Calculated properties

r2SCAN run on cubic antiperovskite Na₃OI finished: hole effective mass (harmonic mean over directions) = 1.526 m_0
Stillinger-Weber (force field) run on Zn4Te2SSe (C2), C2 order finished: bulk modulus B_0 = 82 GPa